Simulation summary

crystal	case	method	remark	log10 of the rate in s⁻¹ per unoccupied site for gas-phase reactant at 1 Torr crossing the barrier at 100 °C	log10 of the rate in s⁻¹ per unoccupied site for gas-phase reactant at 1 Torr crossing the barrier at 200 °C	log10 of the rate in s⁻¹ per unoccupied site for gas-phase reactant at 1 Torr crossing the barrier at 300 °C	log10 of the rate in s⁻¹ per unoccupied site for gas-phase reactant at 1 Torr crossing the barrier at 400 °C	log10 of the surface reaction rate constant in s⁻¹, starting from the adsorbed state, at 100 °C	log10 of the surface reaction rate constant in s⁻¹, starting from the adsorbed state, at 200 °C
alpha-cristobalite SiO₂ (101) surface, single silanol coverage 4.9 /nm²	reaction O-H* + VOCl3 → O-VCl3(OH)* (addition across a double bond), lateral cell area of 1.63 nm²	transition-state theory on r²SCAN+rVV10	not checked against measurements; a lower path may exist	-6.8	-5.4	-4.4	-3.8	-0.7	1.9